- SrBaNb₂O₆ (P4/mmm, tetragonal): DFT (PBE) density of states within about 0.4 eV of the Fermi energy 0.235 states/eV per atom
- FeB-type LaSi (Pnma), As substituting for Si, 1 in 16: PBE+D4 density of states within about 0.4 eV of the Fermi energy 0.736 states/eV per atom
- ZrTiS₂Se₂ (P3̄m1, trigonal), P atom occupying a Se lattice site, 12.5% P doping: PBE+D3(BJ) density of states within about 0.4 eV of the Fermi energy 0.228 states/eV per atom
- W₃GeSi₅ (Cm, monoclinic): DFT (PBEsol) density of states within about 0.4 eV of the Fermi energy 0.148 states/eV per atom
- GaAlNP (Pmm2, orthorhombic): DFT (PBEsol) (remark: doubtful) density of states within about 0.4 eV of the Fermi energy 0.053 states/eV per atom
- AgCu₅Sn₂ (Amm2, orthorhombic): DFT-LDA density of states within about 0.4 eV of the Fermi energy 0.255 states/eV per atom
- NbWSSe3 (P3m1): optB88-vdW (remark: doubtful) density of states within about 0.4 eV of the Fermi energy 0.426 states/eV per atom
- MgZr₃Si₄ (Imm2, orthorhombic): WC density of states within about 0.4 eV of the Fermi energy 0.375 states/eV per atom